{"compound": "Ni3Al", "space_group": "Pm-3m", "system": "interstitial O, under 1 bar each of H2O and H2, if no compound forms", "method": "r2SCAN+rVV10 on rescaled r2SCAN geometries", "remark": "not checked against measurements; run without spin, though r2SCAN would give the crystal moments", "common logarithm of the equilibrium O-to-host atom ratio in solid solution at 100 °C": -26.6, "common logarithm of the equilibrium O-to-host atom ratio in solid solution at 400 °C": -15.7, "common logarithm of the equilibrium O-to-host atom ratio in solid solution at 800 °C": -10.5}
{"compound": "Si(100)-(2×1):Cl with one Cl on each dimer atom", "system": "etch step Cl2(g) → Cl (held as an anion, near the surface but with no covalent bond to it) + Cl (on a further Si and a further Si), with the surface's Si-Si parted (the first reaction of Cl2 near the Ge-Si back bond of (*Si)2(*SiCl)GeCl; Ge in place of the reacting Si atom), 1.18 nm² cell", "method": "r2SCAN+rVV10", "remark": "not checked against measurements", "binding energy of the reactant on the surface before reaction (negative if bound) [eV]": -0.21, "product energy with respect to the separated reactants [eV]": 0.21}
{"compound": "bare W(110)", "system": "ordered monolayer of the thiol C11H24OS (R-SH → RS* + ½ H2, R = 11-hydroxyundecyl), 4.04 molecules per nm², 2 per cell", "method": "optB88-vdW on rev-vdW-DF2 geometries", "remark": "not checked against measurements; noisy by about 0.05 eV", "substrate work function before coating [eV]": 5.07}
{"compound": "nitrided SiO2 on the (0001) and (000-1) faces of 4H-SiC", "system": "C atom (bonded to 4 Si at 1.87 to 1.89 Å; 6.4 Å into the 4H-SiC from the interface at the Si face (0001) of 4H-SiC) in a stack", "method": "r2SCAN ΔSCF on HSE06 geometries", "remark": "atoms' shifts narrowly missed their lab check; one small model of the interface", "C 1s core-electron binding energy shift (ΔCEBE), with the 4H-SiC interior average set to zero [eV]": -0.02}
{"compound": "monoclinic HfO2", "space_group": "P21/c", "system": "La on Hf's site next to a vacancy of O, charge -2, spin 1/2, on the O site with 3 Hf at a mean 2.08 Å, about C1 symmetry, nucleus: O with 3 Hf at 2.05 to 2.10 Å, 3.7 Å from the atom with the most spin", "method": "r2SCAN on HSE06 geometries", "¹⁷O quadrupole coupling constant [MHz]": 0.86, "local spin population from Voronoi analysis [electrons]": 0.059}
{"compound": "2H-MoSe2", "space_group": "P63/mmc, no. 194", "system": "P(Se) defect", "method": "DD-RSH-CAM", "remark": "may be too deep; this method missed its lab check", "(0/1-) acceptor level above the valence band [eV]": 0.27, "(0/1-) acceptor level below the conduction band [eV]": 1.11}
{"compound": "isolated neutral K–Zr atom pair", "system": "lowest electronic state found, relative to the separate atoms", "method": "scalar-relativistic LDA", "remark": "not checked against measurements", "interatomic potential at 2 Å [eV]": 1.726, "interatomic potential at 2.2 Å [eV]": 0.371, "interatomic potential at 2.4 Å [eV]": -0.261, "interatomic potential at 2.6 Å [eV]": -0.645, "interatomic potential at 2.8 Å [eV]": -0.895}
{"compound": "zb-Ga0.75Sc0.25N:In with In on 4.17% of cation sites", "system": "stress-free, one quasi-random Ga34Sc12In2N48 cell", "method": "r2SCAN+rVV10", "CN_eff(N)": 3.9, "mean N bond length [Å]": 1.987}
{"compound": "gas-phase reaction e + Mn(OAc) → Mn⁺ + OAc + 2e", "method": "CCSD(T)//ωB97X-D3(BJ)", "remark": "not checked against measurements", "thermochemical threshold Eth(0 K) [eV]": 11.23}
{"compound": "cation–anion codoped Pca2₁ Hf0.5Zr0.5O2 (Gd on 3.12% of cation sites, F on 1.56% of anion sites)", "system": "stress-free, one quasi-random Zr16Hf15GdO63F cell, uniform polarization reversal with oxygen crossing the cation planes, through Pbcm", "method": "r2SCAN", "remark": "the same calculation in r2SCAN+rVV10 missed its lab check; real films switch at far lower fields", "intrinsic coercive field from max. dE/dP along the path, forward switching [MV/cm]": 16.0, "Ec (intrinsic, max. path slope, backward) [MV/cm]": 15.9}
{"compound": "clean Si(001)-2×1, strained by +3.0% in its plane", "system": "reaction P (second layer) + Si (top layer) → P (top layer) + Si (second layer) (direct exchange between the top two layers; the two bonded atoms swap places directly, with no adatom or vacancy to help), 2.51 nm² cell", "method": "r2SCAN+rVV10", "remark": "a bare dimer is flat rather than buckled in some state; on this stretched face a flat dimer may be lower", "zero-point vibrational energy correction to the barrier height [eV]": -0.01, "ZPE contribution to the reaction energy ΔE [eV]": 0.02}
{"compound": "Cl at the coincidence interface of Cu(111) with Ti(0001)", "system": "substituting on the most compressed Cu site, one solute atom per 0.66 nm², matched at 4:3 surface cells, rotated by 30°, Ti strained by -0.6% and -0.6%", "method": "r2SCAN", "remark": "not checked against measurements; an idealized interface, with no sites tried inside the Ti; a lower, rearranged form isn't counted", "solute binding energy relative to a substitutional site in bulk Cu, negative if bound [eV]": -0.23}
{"compound": "La/Mo co-substituted anatase TiO2 with 2 La and 1 Mo on the Ti sublattice per 8 f.u.", "system": "lowest arrangement found, stress-free, space group P1", "method": "r2SCAN+rVV10", "remark": "not checked against measurements; the anatase cell is probably only metastable; the anatase cell is partly reconstructed", "shortest cell length [Å]": 3.793, "intermediate lattice parameter [Å]": 3.911, "largest unit cell length [Å]": 10.855, "cell volume divided by the number of formula units [Å³]": 39.53, "maximum displacement from an ideal lattice site [Å]": 1.34}
{"compound": "perovskite (SrTiO3)_8 containing 3 substitutional Hf at Ti positions", "system": "one quasi-random cell, stress-free, space group P1", "method": "r2SCAN+rVV10", "remark": "not checked against measurements", "CN_eff(Hf)": 6, "Δr_max(Hf) from the ideal site [Å]": 0.03, "mean titanium–ligand distance [Å]": 1.954, "shortest nearest-neighbour bond length at Ti sites [Å]": 1.871, "CN_eff(Ti)": 5.7, "Δr_max(Ti) from the ideal site [Å]": 0.13}
{"compound": "methyl-terminated amorphous SiO2 with residual OH (2.8 Si-CH3 and 1.4 OH per nm²), a model of SiOCH", "system": "CF3C2H4SH adsorbed, 1.45 nm² cell", "method": "transition-state theory on HSE06-D3(BJ)//r2SCAN+rVV10", "remark": "not checked against measurements; one patch of a glass that a learned potential made; the slab may have a lower form", "Arrhenius parameter Ea of molecular desorption at 250 °C [eV]": 0.62, "log10 k_des (k_des in s⁻¹) for desorption of the intact molecule at 150 °C": 9.9, "log10 k_des (k_des in s⁻¹) for desorption of the intact molecule at 250 °C": 11.3, "log10 k_des (k_des in s⁻¹) for desorption of the intact molecule at 350 °C": 12.3, "log10 k_des (k_des in s⁻¹) for desorption of the intact molecule at 450 °C": 12.9}
{"compound": "Mo2N", "space_group": "I41/amd, no. 141", "system": "Al(N) defect, rich limits set by the pure elements or spontaneous vacancies, ignoring other compounds", "method": "r2SCAN", "remark": "not checked against measurements; the host's order may not be its lowest; the perfect host can distort, which makes this less sure", "solution energy of Al under Mo-rich conditions, relative to bulk Al [eV]": 5.26, "solution energy of Al under N-rich conditions, relative to bulk Al [eV]": 5.30}